First-principles data

Task: estimate the DFT (PBEsol) result for Pb incorporated on the In sublattice (Pb_In) (site 3 of 6) in triclinic In₆AsSb₅ (P1) (1 in 18) (remark: doubtful).
Answer: energy of substitution 0.7 eV